MgAs2P2 (P21/c) by DFT-PBEsol => bulk modulus 53 GPa
MgCdZn2Se4 (Cm) by PET-OMat-S (machine-learned potential) => bulk modulus 50 GPa
Al$_{3}$Ca$_{2}$Ge$_{2}$PdSr (Amm2) by DFT-HSE06 => bulk modulus 65 GPa
In$_{3}$MgSr$_{4}$ (R$\bar{3}$m) by DFT-HSE06 => bulk modulus 27 GPa
CsTlTaCl6 (P3m1) by DFT-r2SCAN => bulk modulus 13 GPa
In3Ga3Al4P6Sb4 (Cm) by PET-OMat-S (machine-learned potential) => bulk modulus 56 GPa
Mn5B2Ge (I4/mcm) by PET-OMat-S (machine-learned potential) => bulk modulus 175 GPa
Al$_{2}$RhW (Cmmm) by PET-OMat-S (machine-learned potential) (remark: doubtful: it relaxed to a cell whose proportions differ from the given one's by over 8%) => bulk modulus 187 GPa
Zn4Hg4SeSTe6 (P1) by PET-OMat-S+D3(BJ) (machine-learned potential) => bulk modulus 45 GPa
GaGeSe (C2/m) by r2SCAN+D3(BJ) => bulk modulus 37 GPa
Ca6Zn5Ga (Cmmm) by DFT-PBEsol => bulk modulus 38 GPa
PtRh$_{2}$Ru$_{7}$ (P$\bar{6}$m2) by DFT-PBEsol => bulk modulus 326 GPa
YScMn2CSi2 (Cm) by DFT-PBEsol => bulk modulus 146 GPa
Ag3Sn (P63/mmc) by DFT-r2SCAN => bulk modulus 88 GPa
BaBi$_{2}$F$_{12}$ (P$\bar{1}$) by rVV10 => bulk modulus 26 GPa
C$_{4}$S$_{2}$Sc$_{8}$SeTe (Imm2) by PET-OMAD-S (machine-learned potential) => bulk modulus 114 GPa
TaNb6Mo2 (C2/m) by PET-OMat-S (machine-learned potential) => bulk modulus 189 GPa
Au$_{2}$BaMg (R$\bar{3}$m) by DFT-PBEsol => bulk modulus 48 GPa
NaRuPb2O6 (P21/c) by DFT-PBEsol (remark: doubtful) => bulk modulus 80 GPa
SSi$_{2}$ (P2$_{1}$/m) by BEEF-vdW => bulk modulus 30 GPa
Nb$_{2}$Pd$_{2}$Pt (Cmcm) by SevenNet-0 (machine-learned potential) => bulk modulus 165 GPa
RuPb2 (I4/mcm) by HISS => bulk modulus 108 GPa
CuGe$_{2}$IrLa (I$\bar{4}$m2) by DFT-PBEsol => bulk modulus 122 GPa
Au$_{3}$Ba$_{4}$ (C2/m) by DFT-HSE06 => bulk modulus 19 GPa
Cd$_{2}$Cs$_{3}$Pb$_{2}$Rb (Pm) by PET-OMat-S (machine-learned potential) => bulk modulus 9 GPa
delta-NTi by optPBE-vdW => bulk modulus 273 GPa; vs measured: bulk modulus 292 GPa
AlMg$_{3}$Sr$_{4}$ (P4/mmm) by SevenNet-0 (machine-learned potential) => bulk modulus 20 GPa
CaMgO$_{16}$P$_{4}$Sn$_{2}$ (C2/m) by MACE-MPA-0 (machine-learned potential) => bulk modulus 67 GPa
CoCuIn$_{8}$Pd$_{2}$ (I4/mmm) by PET-OMat-S (machine-learned potential) => bulk modulus 70 GPa
LaSn (P2$_{1}$/m) by DFT-HSE06 => bulk modulus 61 GPa
CdZn2HgSTe3 (Amm2) by DFT-PBEsol => bulk modulus 50 GPa
Mg3Y3Au2Ag (P-62m) by MACE-MPA-0 (machine-learned potential) => bulk modulus 63 GPa